Computed values

According to SevenNet-0 (machine-learned potential), Sc3C2Br (P-3m1) has a min. optical phonon freq. at Γ (imag. as negative) of 62.94 cm⁻¹.
At the PET-OMat-S (machine-learned potential) level, Zn2AsI (P3m1, no. 156) shows a min. optical phonon freq. at Γ (imag. as negative) of 47.39 cm⁻¹.